amorphous 78SiO2-22ZrO2 (mol%) was studied in r2SCAN+rVV10 (remark: a learned potential made the glass), where its density equals 2.850 g/cm³, its Young's modulus equals 69.5 GPa, its mean coordination of the cations equals 4.36, its mean bond length equals 1.748 Å and its formation energy equals -3.09 eV/atom.
Within r2SCAN with HSE06's shift, amorphous 53.8Ga2O3-46.2SiO2 (mol%) (remark: a learned potential made the glass) is found to have a refractive index at 633 nm of 1.725.
amorphous Si10C73N5H12 (mass density 2.919 g cm⁻³) was studied in r2SCAN+rVV10 (remark: a learned potential made the glass), where its Young's modulus equals 425 GPa, its mean coordination equals 3.66, its mean bond length equals 1.592 Å, its formation energy equals 0.380 eV/atom and its pressure equals 14 GPa.
amorphous 88.9SiO2-11.1B2O3 (mol%) was studied in r2SCAN+rVV10 (remark: a learned potential made the glass), where its density equals 2.117 g/cm³, its Young's modulus equals 52.4 GPa, its mean coordination of the cations equals 3.80, its mean bond length equals 1.579 Å and its formation energy equals -2.88 eV/atom.
amorphous As27Si8Se65 was studied in DFT-r2SCAN (remark: a learned potential made the glass), where its static dielectric constant equals 8.89.
Within r2SCAN+rVV10, amorphous Si75La25 oxide (remark: a learned potential made the glass) is found to have a density of 3.470 g/cm³, a Young's modulus of 66.9 GPa, a mean coordination of the cations of 4.67, a mean bond length of 1.943 Å and a formation energy of -3.18 eV/atom.
amorphous 70.6SiO2-26.2Al2O3-3.2Y2O3 (mol%) was studied in DFT-HSE06 (remark: a learned potential made the glass), where its calculated gap with tail states equals 5.81 eV.
Within r2SCAN+rVV10, amorphous Si32C30N38 (mass density 3.120 g cm⁻³) (remark: a learned potential made the glass) is found to have a Young's modulus of 302 GPa, a mean coordination of 3.47, a mean bond length of 1.692 Å, a formation energy of -0.396 eV/atom and a pressure of 5.6 GPa.
amorphous B52N48 (mass density 2.474 g cm⁻³) was studied in r2SCAN+rVV10 (remark: a learned potential made the glass), where its Young's modulus equals 241 GPa, its mean coordination equals 3.13, its mean bond length equals 1.472 Å, its formation energy equals -0.884 eV/atom and its pressure equals 4.5 GPa.
Within a learned potential, amorphous 59.6SiO2-28.4Al2O3-11.9La2O3 (mol%) is found to have a density of 3.263 g/cm³, a number density of 72.14 atoms/nm³ and a mean coordination of the cations of 4.639.
amorphous Si61B28Al11 oxide was studied in r2SCAN+rVV10 (remark: a learned potential made the glass), where its density equals 2.246 g/cm³, its Young's modulus equals 62.5 GPa, its mean coordination of the cations equals 3.72, its mean bond length equals 1.576 Å and its formation energy equals -2.85 eV/atom.
amorphous 76.5TiO2-14.8Bi2O3-8.6Ta2O5 (mol%) was studied in r2SCAN with HSE06's shift (remark: a learned potential made the glass), where its calculated Tauc gap equals 3.90 eV and its refractive index at 633 nm equals 2.369.